Computed values

the 1/2[1 -1 1](3 1 0) APB in OsAl (CsCl structure) was studied in PBEsol + Landauer transport (remark: the same calculation in r2SCAN missed its lab check on pure metals' clean boundaries), where its area-specific resistance equals 2.12 fΩ m², its mean electron reflectivity equals 73.6 % and its specific Landauer conductance (per unit area) equals 0.3468 ×10¹⁵ S/m².
the Σ = 3 asymmetric tilt GB in B1 HfN with (110) and (114) boundary planes about [1-10] was studied in r2SCAN + Landauer transport (remark: this method missed its lab check on pure metals' clean boundaries; may include another fault beside the boundary; a lower structure may exist; may not be converged), where its area-specific resistance equals 1.81 fΩ m², its R̄ (incident from (110) grain) equals 67.9 %, its R̄ (incident from (114) grain) equals 66.5 % and its specific Landauer conductance (per unit area) equals 0.3711 ×10¹⁵ S/m².
Within r2SCAN + Landauer transport, the (10-16)[1-210] STGB in hcp Zr (remark: this method missed its lab check; the boundary changed form in its last relaxation) is found to have an area-specific resistance of 2.56 fΩ m², a mean electron reflectivity of 60.3 % and a specific Landauer conductance (per unit area) of 0.2357 ×10¹⁵ S/m².
the N-terminated rock-salt TaN(111) / C11b MoSi2(110) junction (listed from the bottom up, matched at 7:3 surface cells, strained by up to 2.6%, each crystal's close-packed rows turned from the last one's by 19°) was studied in PBEsol with spin–orbit coupling + Landauer transport (remark: the same calculation in r2SCAN missed its lab check on sharp joins of pure metals; an idealized interface; a layer is distorted or partly rebuilt; sensitive to the cell, as the crystal has few channels), where its area-specific resistance equals 21.3 fΩ m².
the (31-43) twin boundary in WC-type WC was studied in PBEsol with spin–orbit coupling + Landauer transport (remark: the same calculation in r2SCAN missed its lab check on pure metals' clean boundaries), where its area-specific resistance equals 9.34 fΩ m², its mean electron reflectivity equals 72.2 % and its specific Landauer conductance (per unit area) equals 0.07731 ×10¹⁵ S/m².
Within r2SCAN + Landauer transport, the fcc iridium (111) junction with a 7-atomic-plane hcp ruthenium (0001) liner (listed from the bottom up, strained by up to 0.4%, close-packed rows parallel, the two leads twinned) (remark: this method missed its lab check on sharp joins of pure metals; an idealized interface) is found to have an area-specific resistance of 0.483 fΩ m², a mean electron reflectivity of 47.6 % and a specific Landauer conductance (per unit area) of 0.9838 ×10¹⁵ S/m².